Simulation summary

With HSE06 on r2SCAN geometries, we obtain for an O atom (bonded to 2 In and 2 Zn; to 2 In and 1 Zn without the defect; 2.74 Å from the defect) at interstitial H (charge -1; as H on metal; nearest metals In at 1.8 Å, In at 2.1 Å, Zn at 2.9 Å, In at 3.4 Å and In at 3.5 Å) in amorphous InGaZnO4 of low density (5.53 g/cm³) (remark: such values missed their lab check; a learned potential made the glass; usually not the lowest form at this charge) a C_Q (e²qQ/h) of ¹⁷O of -3.90 MHz.
Calculations on an O atom (bonded to 3 In and 1 Zn at 2.07 to 2.18 Å) in amorphous indium gallium zinc oxide with an atomic ratio of In:Ga:Zn = 5:1:3 (defect-free, melt-quenched sample 4) with HSE06 on r2SCAN geometries (remark: such values missed their lab check; a learned potential made the glass; the sign means little, as η is near 1) yield a C_Q (e²qQ/h) of ¹⁷O of 2.36 MHz.
Calculations on an O atom (bonded to 3 In at 2.07 to 2.14 Å) in a-In2O3 (defect-free, melt-quenched sample 1) with r2SCAN (remark: such values missed their lab check; a learned potential made the glass) yield a C_Q (e²qQ/h) of ¹⁷O of -4.07 MHz and an asymmetry ηQ of the quadrupole coupling tensor of 0.89.
With HSE06 on r2SCAN geometries, we obtain for an O atom (bonded to 1 In, 1 Ga and 2 Zn; 3.54 Å from the defect) at an O vacancy holding one H (charge -1; as H on metal; the missing O was bonded to 2 In and 2 Zn; nearest metals Zn at 1.9 Å, In at 2.1 Å, In at 2.1 Å, Zn at 2.5 Å and In at 3.2 Å) in amorphous In-Ga-Zn oxide (In:Ga:Zn = 5:1:6) (remark: such values missed their lab check; a learned potential made the glass; it may ionize in a larger cell; metals trap two of the electrons, and in HSE06 such forms are almost never as stable as charge +1) a C_Q (e²qQ/h) of ¹⁷O of 2.53 MHz.
With LAK on r2SCAN geometries, we obtain for an O atom (bonded to 1 In, 1 Ga and 2 Zn; 2.68 Å from the defect) at an O vacancy holding two H (charge +2; as one H on metal and a hydroxyl; the missing O was bonded to 1 In, 1 Ga and 2 Zn; nearest metals Zn at 1.7 Å, Ga at 2.0 Å, Zn at 2.1 Å, In at 3.0 Å and Ga at 3.4 Å) in amorphous indium gallium zinc oxide with an atomic ratio of In:Ga:Zn = 3:1:2 (remark: such values missed their lab check; a learned potential made the glass; includes a lasting rearrangement of the glass) a C_Q (e²qQ/h) of ¹⁷O of 2.49 MHz.
Calculations on an O atom (bonded to 2 In and 1 Zn; to 2 In and 2 Zn without the defect; 3.56 Å from the defect) at an O vacancy holding two H (charge +2; as one H on metal and a hydroxyl; the missing O was bonded to 3 In and 1 Zn; nearest metals In at 2.0 Å, Zn at 2.1 Å, In at 2.3 Å, In at 2.7 Å and Ga at 3.1 Å) in amorphous indium gallium zinc oxide with an atomic ratio of In:Ga:Zn = 4:2:3 with HSE06 on r2SCAN geometries (remark: such values missed their lab check; a learned potential made the glass) yield a C_Q (e²qQ/h) of ¹⁷O of 6.12 MHz.
Calculations on an O atom (bonded to 2 In and 2 Zn; 3.65 Å from the defect) at an O vacancy (charge 0; the missing O was bonded to 3 In and 1 Zn; nearest metals In at 1.8 Å, Zn at 1.8 Å, In at 2.2 Å, In at 2.9 Å and Zn at 3.7 Å) in amorphous In-Ga-Zn oxide (In:Ga:Zn = 1:1:2) with r2SCAN (remark: such values missed their lab check; a learned potential made the glass) yield a C_Q (e²qQ/h) of ¹⁷O of -3.05 MHz and an asymmetry ηQ of the quadrupole coupling tensor of 0.38.
With r2SCAN, we obtain for an O atom (bonded to 1 In and 3 Zn at 1.91 to 2.14 Å) in amorphous indium gallium zinc oxide with an atomic ratio of In:Ga:Zn = 1:1:4 (defect-free, melt-quenched sample 4) (remark: such values missed their lab check; a learned potential made the glass) a C_Q (e²qQ/h) of ¹⁷O of -3.62 MHz and an asymmetry ηQ of the quadrupole coupling tensor of 0.33.